Calculated properties

crystal & symmetry & functional & electron effective mass [m_e] & lab value \\
\hline
ULi$_{5}$Se$_{5}$ & C2/m & r²SCAN & 4.50 & - \\
C$_{8}$H$_{22}$N$_{2}$O$_{7}$ & P2$_{1}$ & r2SCAN+rVV10 & 13.00 & - \\
KBa2Ni2F9 & R3m & r2SCAN+U & 9.60 & - \\
Cu$_{2}$Ti$_{3}$WP$_{6}$O$_{24}$ & P1 & r2SCAN+U & 38.00 & - \\
KCs$_{2}$Sb & P6$_{3}$/mmc & r2SCAN+rVV10 & 0.22 & - \\
C$_{9}$H$_{14}$N$_{2}$O$_{2}$S & P-1 & r2SCAN+rVV10 & 3.80 & - \\
C$_{10}$H$_{4}$Cl$_{6}$N$_{2}$ & C2/c & r2SCAN+rVV10 & 10.00 & - \\
VZnCsCl$_{6}$ & C2 & r2SCAN+U+rVV10 & 26.00 & - \\
C$_{6}$H$_{8}$Cl$_{4}$N$_{4}$Pd & P2$_{1}$/c & r2SCAN+rVV10 & 1.10 & - \\
Pr3UO6Cl3 & P63/m & r²SCAN & 6.00 & - \\
MoWO$_{4}$ & Cmmm & r2SCAN+U & 0.61 & - \\
VInCl$_{2}$F & P4/mmm & r2SCAN+U & 0.29 & - \\
MnK$_{2}$S$_{2}$ & Ibam & r2SCAN+rVV10 & 0.57 & - \\
C$_{4}$H$_{14}$MoN$_{2}$S$_{4}$ & P-1 & r2SCAN+rVV10 & 6.50 & - \\
Ru$_{3}$Ba$_{6}$O$_{12}$Cl$_{2}$ & P-3m1 & r²SCAN & 12.00 & - \\
K$_{4}$As$_{2}$O$_{5}$ & Cm & r²SCAN & 1.80 & - \\
ZnCaAs & C2/m & r²SCAN & 0.65 & - \\
YPTe & Pnma & r²SCAN & 0.49 & - \\
C15H13F2NO4 & P-1 & r2SCAN+rVV10 & 5.90 & - \\
Tm3B5O12 & Pmna & r²SCAN & 1.40 & - \\
Rb5GaBr6 & C2/m & r2SCAN+rVV10 & 1.20 & - \\
C11H17NO4 & Cc & r2SCAN+rVV10 & 13.00 & - \\
C$_{17}$H$_{14}$Cl$_{2}$O$_{4}$ & P-1 & r2SCAN+rVV10 & 6.50 & - \\
LiZrSbS4 & Imma & r²SCAN & 0.72 & - \\
Cu$_{2}$La$_{2}$O$_{5}$ & P-1 & r²SCAN & 5.60 & - \\
C$_{18}$H$_{14}$BrNO$_{2}$S & P-1 & r2SCAN+rVV10 & 20.00 & - \\
CsCuCl6 & P-1 & r2SCAN+rVV10 & 5.50 & - \\
SrAg2F8 & I-4 & r²SCAN & 16.00 & - \\
BeNaBO$_{3}$ & P-1 & r²SCAN & 0.54 & - \\
C$_{10}$H$_{28}$Cl$_{4}$N$_{4}$O$_{4}$ & P-1 & r2SCAN+rVV10 & 1.90 & - \\
HgYRbS$_{3}$ & Cmcm & r2SCAN+rVV10 & 0.37 & - \\
In2Se3 & Imm2 & r2SCAN+rVV10 & 0.14 & In2Se3 (phase not stated): electron mass = 0.24 m_e \\